DFT results

| crystal | symmetry | system | theory | remark | result |
|---|---|---|---|---|---|
| (101) face of α-cristobalite (SiO₂) bearing 4.9 single silanols (≡Si–OH) per square nanometre | - | reaction O-AlEt2* + N2O → O-AlEt(OEt)* + N2 (oxidant's insertion; following O-H* + AlEt3 → O-AlEt2* + C2H6; the grafted Al is bonded to one O and one OH of the surface), 1.63 nm² cell | rev-vdW-DF2//r2SCAN+rVV10 | not checked against measurements | adsorption energy before reaction (negative if bound) -0.23 eV; reaction energy (from the separated reactants to the separated products) -3.69 eV; reaction energy (from the separated reactants to the separated products, at the best site found) -3.79 eV; reaction energy (from the separated reactants to the adsorbed products, before desorption) -3.82 eV; desorption energy of the gaseous product 0.13 eV |
| Ge(001) surface with a 2×1 surface unit cell and H termination | - | reaction Si3H8(g) + H* → Si2H5* + SiH4(g) (exchange with a surface group; the molecule's Si atom gives one of its own H atoms to the leaving group, and takes the surface's) at a surface Ge atom, 2.56 nm² cell | rev-vdW-DF2//r2SCAN+rVV10 | not checked against measurements | activation barrier (from the adsorbed state) 1.68 eV; transition-state energy (relative to the separated reactants) 1.25 eV; reverse barrier (from the adsorbed products) 1.96 eV; overall barrier (largest rise from any state to a later one, desorption included) 1.68 eV |
| Ru | P6₃/mmc, no. 194 | Cl-N complex (off-center substitutional Cl at the Ru site, interstitial N), 96-site supercell | r2SCAN | - | Cl-N distance (in the most stable configuration found) 2.50 Å |
| aqueous oxidation of the Si-As bond of SiH2(OH)-AsH2 (a cluster model of arsenic-doped silicon) by peracetic acid | - | 3 further explicit waters, etchant at 1 mol/L, an alternative to the lowest path found, multistep oxidation | PBE0-D3(BJ)/SMD//B3LYP-D4 | this method missed its lab check | Gibbs energy barrier at 25 °C (largest rise from the reactants or any minimum reached first) 82.7 kJ/mol |